DFT results

Calculations on a Cl atom (in CH3Cl2Si; bonded to Si, and to Rh of the surface; one of 2 alike) of reacted SiMeCl3 (split into CH3Cl2Si (on Rh) and Cl (on Rh)) on bare Rh(111) (coverage 1.01 per nm²) with PBEsol ΔSCF on r²SCAN+rVV10 geometries (remark: its lab check passed, but had no case like this; other products may be lower) yield a Cl 2p3/2 core-level binding energy relative to EF (calibrated against one experimental peak) of 199.05 eV.
With RPBE ΔSCF on r²SCAN+rVV10 geometries, we obtain for a Cl atom (in ClH2Si; bonded to Si, and to Ni of the surface) of reacted SiH2Cl2 (split into ClH2Si (on Ni and Si) and Cl (on Si)) on NiSi(010) (clean surface, Pnma indexing, b = shortest axis) (adsorbate coverage of 0.89 per nm²) (remark: its lab check passed, but had no case like this; the thin slab distorts; the surface is metastable, as it has a lower form; other products may be lower) a Cl 2p3/2 core-level binding energy relative to EF (calibrated against one experimental peak) of 199.46 eV.
Calculations on a Cl atom (in Cl2In; bonded to In, and to Si of the surface) of reacted InCl3 (split into Cl2In (on Co and Si) and Cl (on Co and Si)) on bare CoSi2(111), ending in a Si-Co-Si trilayer (coverage 0.91 per nm²) with r²SCAN ΔSCF on r²SCAN+rVV10 geometries (remark: its lab check passed, but had no case like this; other products may be lower) yield a Cl 2p3/2 core-level binding energy relative to EF (calibrated against one experimental peak) of 198.62 eV.
With PBEsol ΔSCF on r²SCAN+rVV10 geometries, we obtain for a Cl atom (bonded to Mo) of intact adsorbed MoOCl4 on clean RuAl(110) surface (adsorbate coverage of 1.00 per nm²) (remark: its lab check passed, but had no case like this; at best metastable, as a reacted form is lower; a charge-transfer final state, so the main line may lie higher) a Cl 2p3/2 core-level binding energy relative to EF (calibrated against one experimental peak) of 197.87 eV.
Calculations on a Cl atom (bonded to Si; accepting an H bond from O) of intact adsorbed SiH2Cl2 on am-Al2O3 with a surface OH concentration of 7.2 per nm² (adsorbate coverage of 0.90 per nm²) with HSE06 ΔSCF on r²SCAN+rVV10 geometries (remark: its lab check passed, but had no case like this; one small patch, and a learned potential made the glass; the surface is metastable, as it has a lower form; a bond of the surface opens) yield an EB(Cl 2p3/2) (adsorbate-free surface E_vac = 0, calibrated to one experimental line) of 204.83 eV.
Calculations on a Cl atom (in ClH2Si; bonded to Si) of reacted SiH3Cl (split into ClH2Si (on Cu) and H (on Cu)) on Cu(111) (clean surface) (adsorbate coverage of 1.14 per nm²) with RPBE ΔSCF on r²SCAN+rVV10 geometries (remark: its lab check passed, but had no case like this; other products may be lower) yield a Cl 2p3/2 core-level binding energy relative to EF (calibrated against one experimental peak) of 198.90 eV.
With HSE06 ΔSCF on r²SCAN+rVV10 geometries, we obtain for a Cl atom (in Cl2MoO; bonded to Mo; Cl-Mo 2.23 Å) of reacted MoOCl4 (split into Cl2MoO (on Si) and 2 × Cl (on Si)) on bare Si(100), with buckled dimers (p(2×2)) (coverage 0.85 per nm²) (remark: its lab check passed, but had no case like this; other products may be lower; less sure, as electrons probably drifted into a level that the hole pulls down) an EB(Cl 2p3/2) (adsorbate-free surface E_vac = 0, calibrated to one experimental line) of 203.94 eV.
With PBEsol ΔSCF on r²SCAN+rVV10 geometries, we obtain for a Cl atom (bonded to 3 Ru of the surface) of reacted MoCl5 (split into Cl4Mo (on Ru) and Cl (on Ru)) on Ru(0001)-(2×2) with 0.25 ML of O in hcp sites (adsorbate coverage of 0.99 per nm²) (remark: its lab check passed, but had no case like this; other products may be lower) a Cl 2p3/2 core-level binding energy relative to EF (calibrated against one experimental peak) of 198.52 eV.
Calculations on a Cl atom (in ClMoO2; bonded to Mo; accepting an H bond from N) of the adsorbed product of the step N-H* + MoO2Cl2 → N-MoO2Cl* + HCl on aminated m-HfO2(001) (3.8 μ-NH2 nm⁻², 3.8 μ-OH nm⁻²) (adsorbate coverage of 0.95 per nm²) with PBEsol ΔSCF on r²SCAN+rVV10 geometries (remark: its lab check passed, but had no case like this; the surface is metastable, as it has a lower form; the product may have lower forms) yield an EB(Cl 2p3/2) (adsorbate-free surface E_vac = 0, calibrated to one experimental line) of 202.97 eV.
Calculations on a Cl atom (bonded to 2 Zn of the surface) of reacted MoO2Cl2 (split into ClMoO2 (on Ga and O) and Cl (on Zn)) on clean a-InGaZnO4 slab (adsorbate coverage of 0.86 per nm²) with HSE06 ΔSCF on r²SCAN+rVV10 geometries (remark: its lab check passed, but had no case like this; one small patch, and a learned potential made the glass; other products may be lower) yield an EB(Cl 2p3/2) (adsorbate-free surface E_vac = 0, calibrated to one experimental line) of 204.68 eV.
With RPBE ΔSCF on r²SCAN+rVV10 geometries, we obtain for a Cl atom (bonded to Mo) of intact adsorbed MoOCl4 on clean NiAl(110) surface (adsorbate coverage of 1.08 per nm²) (remark: its lab check passed, but had no case like this; may be in another magnetic state; at best metastable, as a reacted form is lower; a charge-transfer final state, so the main line may lie higher) a Cl 2p3/2 core-level binding energy relative to EF (calibrated against one experimental peak) of 197.63 eV.
Calculations on a Cl atom (no bond to the surface; accepting 5 H bonds from N) of reacted HCl (split into Cl (with no bond to the surface) and H (on N)) on β-Si3N4 (0001) facet functionalized with NH2 at 6.0/nm² and NH at 6.0/nm² (adsorbate coverage of 0.67 per nm²) with HSE06 ΔSCF on r²SCAN+rVV10 geometries (remark: its lab check passed, but had no case like this; other products may be lower) yield an EB(Cl 2p3/2) (adsorbate-free surface E_vac = 0, calibrated to one experimental line) of 201.27 eV.
With HSE06 ΔSCF on r²SCAN+rVV10 geometries, we obtain for a Cl atom (bonded to Hf; Cl-Hf 2.40 Å; one of 2 alike) of intact adsorbed HfCl4 on CH3-terminated amorphous SiO2 (4.1 Si-CH3 nm⁻²) (adsorbate coverage of 0.69 per nm²) (remark: its lab check passed, but had no case like this; one small patch, and a learned potential made the glass; at best metastable, as a reacted form is lower) an EB(Cl 2p3/2) (adsorbate-free surface E_vac = 0, calibrated to one experimental line) of 203.20 eV.
With r²SCAN ΔSCF on r²SCAN+rVV10 geometries, we obtain for a Cl atom (in Cl3Mo; bonded to Mo, and to 3 W of the surface) of the adsorbed product of the step MoCl4* → MoCl3* + Cl* (earlier: MoCl5 dissociates at its bond to Cl) on W(110) (clean surface) (adsorbate coverage of 0.88 per nm²) (remark: its lab check passed, but had no case like this; the product may have lower forms) a Cl 2p3/2 core-level binding energy relative to EF (calibrated against one experimental peak) of 199.88 eV.
With PBEsol ΔSCF on r²SCAN+rVV10 geometries, we obtain for a Cl atom (in Cl5W; bonded to W, and to Ir of the surface; one of 2 alike) of reacted WCl6 (split into Cl5W (on Ir and O) and Cl (on Ir)) on Ir(111) with a quarter monolayer of O adsorbed at fcc hollows in a (2×2) pattern (adsorbate coverage of 0.98 per nm²) (remark: its lab check passed, but had no case like this; other products may be lower) a Cl 2p3/2 core-level binding energy relative to EF (calibrated against one experimental peak) of 198.31 eV.
Calculations on a Cl atom (bonded to 3 Mo of the surface) of reacted Si(nPr)Cl3 (split into C3H7Cl2Si (on O) and Cl (on Mo)) on Mo(110)-(2×1) with 0.5 ML of O in threefold hollow sites (adsorbate coverage of 0.89 per nm²) with r²SCAN ΔSCF on r²SCAN+rVV10 geometries (remark: its lab check passed, but had no case like this; other products may be lower) yield a Cl 2p3/2 core-level binding energy relative to EF (calibrated against one experimental peak) of 199.11 eV.